First-principles data

crystal; space group; case; method; result
Si2N2O; Cmc21; -2.4% uniaxial strain along [010]; GGA-PBE; "total energy per atom referenced to zero strain 4.859 meV/atom; uniaxial stress (+ tensile, − compressive) -5.082 GPa"
trigonal SiSn; P3m1, no. 156; -; GFN1-xTB (tight binding); average volume per atom 27.0 Å^3/atom